formula; symmetry; theory; magnetization M [μB per atom]
YZn2; Imma, no. 74; r2SCAN+rVV10; 0.0
RbK4BH4; Pmmn, no. 59; DFT (PBEsol); 0.0